monoclinic HfO2 [P21/c], C on O's site next to a vacancy of O, on the O site with 4 Hf neighbours at a mean 2.20 Å and the O site with 3 Hf neighbours at a mean 2.08 Å, net spin 1 μB at charge -1 and 0 μB at charge -2, in a metastable form at charge -2
functional: HISS
remark: such barriers missed their lab check, and real ones can be far lower
classical thermal barrier for electron capture from the 1D configuration-coordinate model, starting charge state -1: 0.00 eV
activation barrier for capture of an electron at charge -1, Marcus model: 0.00 eV